Q: What does r²SCAN give for orthorhombic Ru6GeSi5 (Pmmm)?
A: The a-axis lattice constant is 2.927 Å, the cell parameter along the b axis is 5.863 Å and the c lattice constant is 8.794 Å.

Task: estimate the r²SCAN result for Zn substituting for Al (site 1 of 2) in monoclinic RbAlS2 (C2) (doped with 25% zinc).
Answer: a-axis lattice constant 12.44 Å, cell parameter along the b axis 7.137 Å, c lattice constant 5.846 Å, average bond length at the dopant site (4 nearest neighbors) 2.346 Å and relative change in volume per atom -0.260 %